Calculations on one CO2 molecule in amorphous phase of GeSe₂ (at one cell's lowest site, centred 3.14 Å from the nearest atom of the undisturbed glass, closest contact C to Se 3.28 Å, at rest) with r2SCAN+rVV10 (remark: a learned potential made the glass) yield a net molecular charge (Bader) of -0.07 e, a largest bond distance within the molecule of 1.172 Å, a max. atomic displ. (host atoms) of 0.18 Å and an energy cost of deforming the glass of 0.02 eV. Calculations on Ni_Mo at a ⟨100⟩-type edge dislocation in molybdenum in #229 (Burgers vector ⟨100⟩, line along ⟨011⟩, glide plane (011), one defect per 8.9 Å of line) with PBEsol (remark: the same calculation in r2SCAN missed its lab check in other metals) yield a defect–dislocation binding energy, positive for attraction of 2.07 eV. Calculations on solid Zr(C15H28N3)(NMe2)3 (C15H28N3 has SMILES CN(C)C(=NC1CCCCC1)[N-]C1CCCCC1) (molecular crystal, space group P21/c, 4 formula units per primitive cell, hypothetical packing copied from the Ti analogue) with PBE0-D4//rev-vdW-DF2 (remark: the same calculation in rev-vdW-DF2 missed its lab check on differences between like compounds) yield a static sublimation energy without vibrational contributions of 116.7 kJ mol⁻¹, an estimated sublimation enthalpy ΔH_sub at 298 K (static ΔE_sub − 2RT) of 111.8 kJ mol⁻¹ and a D4 London dispersion contribution to the sublimation energy (no vibrations) of 140.1 kJ mol⁻¹. Calculations on BH2N(C(CH3)(NCH(CH3)2))(CH(CH3)2) adsorbed on Co(0001) with detailed balance with unit sticking on optB88-vdW//rev-vdW-DF2 (remark: the same calculation in rev-vdW-DF2 missed its lab check on binding energies; a lower, chelated state may have been missed) yield a log10 k_des (s⁻¹) at 300 °C of 0.2.